GGA-PBEsol gives NaScSn$_{2}$O$_{6}$ in P4/mmm a computed lowest direct bandgap of 2.310 eV.
HLE17 gives MgCdHg2S4 in R3m an electron effective mass of 0.17 m₀.
HSE06+BSE gives CsScMnCl$_{6}$ in P312 (keeping the CsScMnBr$_{6}$ lattice) a binding energy of the first direct exciton of 1.850 eV, an energy of the lowest optically active exciton of 3.307 eV and a refractive index n at 589 nm with electron-hole interaction of 1.676.
HSE predicts that KLiPb2S3 in Cm has a computed E$_{gap}$ of 2.2 eV.
r²SCAN gives CuLi$_{2}$IrH$_{6}$ in P-3m1 a hole effective mass m$_{h}$* harmonically averaged over directions of 0.808 m₀.
HSE gives Mg$_{6}$Te$_{5}$Se in C2/m (-1.2% [010] uniaxial strain) (remark: doubtful) an electron effective mass of 0.23 m₀.
GAM gives Nb$_{2}$Co$_{3}$Al$_{3}$ in P4mm a volume of 14 Å^3/atom.
MACE-MPA-0+D3(BJ) (machine-learned potential) predicts that HgIn$_{4}$As$_{4}$S in R3m has a C$_{44}$ of 15.98 GPa, a VRH Poisson's ratio of 0.351, an isotropic aggregate V$_{P}$ of 3.704 km/s, a polycrystalline transverse sound velocity of 1.773 km/s and a Debye temperature from elastic constants of 194.6 K.